First-principles data

At the SCAN level, B2AsSb (space group P-4m2) shows an E_form of 0.2 eV atom⁻¹. According to r2SCAN, RuIr (space group P-3m1) (remark: doubtful: it includes the strain energy of another functional's geometry) has an E_form of 0.0 eV atom⁻¹. According to PBE, InAlPSb (space group P3m1) has an E_form of -0.2 eV atom⁻¹. At the PBEsol level, TiCoBi (space group F-43m) shows an E_form of -0.4 eV atom⁻¹. At the PBEsol level, half-Heusler LiAlSi shows an E_form of -0.2 eV atom⁻¹. At the PBE level, NbW3 (space group Pm-3m) shows an E_form of 0.5 eV atom⁻¹. According to RPBE, HfPtSi (space group F-43m) has an E_form of -1.0 eV atom⁻¹. At the PBEsol level, CdSe (space group Fm-3m) shows an E_form of -0.5 eV atom⁻¹. In experiments on CdSe (α, P63mc), the formation enthalpy is -136.4 kJ/mol, or -0.7068 eV/atom (298.15 K, emf). At the optB88-vdW level, tetragonal Cu3AsS4 (remark: doubtful: it includes the strain energy of another functional's geometry) shows an E_form of -0.3 eV atom⁻¹. In experiments on Cu3AsS4 (phase not stated), the formation enthalpy is -172.2 kJ/mol (298 K, EMF). At the PET-MAD-S 1.6 (machine-learned potential) level, TaW3 (space group Cmmm) shows an E_form of 0.0 eV atom⁻¹. According to PBEsol, HfAu2In (space group Fm-3m) has an E_form of -0.4 eV atom⁻¹. According to r2SCAN, ZrHfNb2N4 (space group P-6m2) has an E_form of -1.6 eV atom⁻¹. At the PET-OMAD-S (machine-learned potential) level, Sc3TiRu4 (space group Im-3m) shows an E_form of -0.6 eV atom⁻¹. According to LDA, Ga3Ni2 (space group P-3m1) has an E_form of -0.5 eV atom⁻¹. According to r2SCAN, shandite-type Ni3Sn2S2 has an E_form of -0.4 eV atom⁻¹. According to PET-OMAD-S (machine-learned potential), NbW2 (space group P-3m1) has an E_form of 0.0 eV atom⁻¹. At the SCAN level, Ru3Rh (space group Pm-3m) shows an E_form of 0.1 eV atom⁻¹. At the PET-OMAD-S (machine-learned potential) level, TaPd2 (space group Immm) shows an E_form of -0.5 eV atom⁻¹. According to PBEsol, NiH (space group Fm-3m) has an E_form of -0.1 eV atom⁻¹. As measured, NiH (Fm-3m) has a formation enthalpy of -4.4 kJ/mol. According to PBE, HfZr2CN2 (space group P3m1) has an E_form of -1.5 eV atom⁻¹. At the LAK level, SrCa2NSb (space group P4/mmm) shows an E_form of -1.1 eV atom⁻¹. At the MACE-MPA-0 (machine-learned potential) level, WTaCuAl5 (space group P4/mmm) shows an E_form of -0.2 eV atom⁻¹. At the PBEsol level, CuGaSe2 (space group R-3m) shows an E_form of -0.2 eV atom⁻¹. Experimentally, CuGaSe2 (I-42d) has a formation enthalpy of -316.6 kJ/mol, or -0.8203 eV/atom. According to PBEsol, BaCd2Sb2 (space group P-3m1) has an E_form of -0.5 eV atom⁻¹.